Calculated properties

At the r²SCAN with a full core hole level, an O atom (neighbours Ga at 1.87 Å (which has 5 O), In at 2.05 Å (5 O), In at 2.14 Å (6 O); 1.94 Å from the defect) at an O vacancy (charge +2; the missing O was bonded to 3 In; nearest metals In at 2.3 Å, In at 2.5 Å, In at 2.7 Å, In at 3.2 Å and Ga at 3.5 Å) in amorphous InGaZnO4 (cooled at 270 K/ps) (remark: such values missed their lab check; a learned potential made the glass) shows a shift in the O K-edge absorption threshold with respect to the same atom without the defect of -1.40 eV and a shift in the center of gravity of the O K-edge absorption relative to the same atom without the defect of 0.23 eV.